Computed values

LDA against the same mixture gives Ni7Cd2B7 (space group Cmcm) (compare: mixture) a formation energy with respect to competing phases (LDA) of 26 meV atom⁻¹.
LDA against the same mixture gives La3Mg3Ni2Au (space group P-62m) (compare: mixture) a formation energy with respect to competing phases (LDA) of 8 meV atom⁻¹.
LDA against the same mixture gives AcAlO3 (space group Pm-3m) (compare: mixture) a formation energy with respect to competing phases (LDA) of -158 meV atom⁻¹.
LDA against the same mixture gives Ta4N5 (space group I4/m) (compare: mixture) a formation energy with respect to competing phases (LDA) of -18 meV atom⁻¹.
LDA against the same mixture predicts that Pt2In3 (space group P-3m1) (compare: mixture) has a formation energy with respect to competing phases (LDA) of 1 meV atom⁻¹.
LDA against the same mixture predicts that CrOCl (space group Pmmn) (compare: mixture) has a formation energy with respect to competing phases (LDA) of 71 meV atom⁻¹.
LDA against the same mixture predicts that SmPt2B2C (space group I4/mmm) (compare: mixture) has a formation energy with respect to competing phases (LDA) of 24 meV atom⁻¹.